Relaxed structures from a DFT study of the gas-phase protolysis NbH3Cp2 + HI → NbH3CpI + CpH

They can include metastable forms and fragments. Learned potentials proposed many of the starting structures.

A free molecule (5 C, 8 H, 1 I and 1 Nb atoms, singlet), relaxed in ωB97X-D3(BJ):
15
pbc="F F F"
Nb 0.66 0.961 -0.018
C -1.005 -0.417 -0.992
H -1.615 -0.09 -1.831
C 0.249 -1.079 -1.074
H 0.797 -1.301 -1.991
C 0.69 -1.358 0.248
H 1.634 -1.832 0.52
C -0.29 -0.869 1.153
H -0.257 -0.947 2.237
C -1.335 -0.281 0.386
H -2.241 0.171 0.784
H -0.326 1.851 -1.114
H 0.607 1.263 1.677
H -0.585 1.952 0.607
I 3.018 1.976 -0.593
